Computed values

Calculations on cubic NiAl2 (No. 225) with MACE-MPA-0 (machine-learned potential) yield a min. optical phonon freq. at Γ (imag. as negative) of 242.6 cm⁻¹.
With MACE-MPA-0+D3(BJ) (machine-learned potential), we obtain for tetragonal NaAg2PS4 (No. 82) an energy relative to the I-42m ordering of 47.73 meV/atom.
With GGA-PBEsol, we obtain for orthorhombic Hf2ZrVO8 (No. 65) ((001)-plane biaxial strain: -2.4%) a total magnetic moment per atom of 0.1 μB/atom.
Calculations on orthorhombic Sr3CaSe4 (No. 65) (-2.4% (001) biaxial strain, out-of-plane dimension fixed) with PET-OMAD-S+D3(BJ) (machine-learned potential) yield a total energy per atom referenced to zero strain of 12.49 meV/atom and a ⟨σ∥⟩ (tension positive) of -3.226 GPa.
With PET-MAD-S 1.6 (machine-learned potential), we obtain for orthorhombic TaNbP2 (No. 44) (remark: without LO-TO splitting) a top zone-centre optical mode of 377 cm⁻¹.
With GGA-PBE, we obtain for orthorhombic ZrTi2N3 (No. 71) an a-axis lattice constant of 3.094 angstrom, a b-axis length of 4.392 angstrom, a c lattice constant of 9.292 angstrom, a mass density of 6.022 g/cm3 and an average nearest-neighbor distance ⟨dNN⟩ of 2.142 angstrom.
With GGA-PBE, we obtain for trigonal HfSiCSn (No. 156) a ΔEf of 0.4 eV atom⁻¹.
With DFT-LDA, we obtain for trigonal Zn2SSe (No. 156) ((0001)-plane biaxial strain: -2.4%) a total energy per atom referenced to zero strain of 11.79 meV/atom and a ⟨σ∥⟩ (tension positive) of -3.991 GPa.